Calculated properties

[r2SCAN+rVV10] FrGeCl3 (R3m): square root of the per-axis mean-square displacement (MSD) of Fr at 0 K = 0.049 Å, square root of the per-axis mean-square displacement (MSD) of Ge at 0 K = 0.049 Å, square root of the per-axis mean-square displacement (MSD) of Cl at 0 K = 0.072 Å
[DFT-r2SCAN] tetragonal Ba2CoCu2O2S2 (I4/mmm, #139): V/N = 17 A^3/atom